monoclinic Li2Na2O4Rh in C2/m, no. 12 by r²SCAN -> avg. NN distance at the Rh site (6 neighbors) 2.037 Å
monoclinic CuI6Rh in C2/m, no. 12 by r2SCAN+D3(BJ) -> avg. NN distance at the Rh site (6 neighbors) 2.667 Å
AuRhS2 in P2/c by PBEsol -> avg. NN distance at the Rh site (6 neighbors) 2.353 Å